Task: estimate the r2SCAN meta-GGA result for orthorhombic La2TeS2 in Fddd, no. 70.
Answer: ΔE_mix vs. Fddd La2Te3 and Fddd La2S3 -11.77 meV per atom